Computed values

## cubic Laves phase Cr2Ta, substitutional scandium on the tantalum site (Sc_Ta), 1 out of 8
LAK results
density of electronic states g(E) within roughly 0.4 eV on either side of the Fermi level: 0.713 states/eV per atom

## BiIn2O5 [C2/c, #15], substitutional chlorine on the oxygen site (Cl_O) (next to 2 Bi and 2 In), 1 out of 20
r2SCAN meta-GGA results
remark: doubtful: the average over energy may be far from the value at the Fermi level itself, and can even change the other way
density of electronic states g(E) within roughly 0.4 eV on either side of the Fermi level: 0.173 states/eV per atom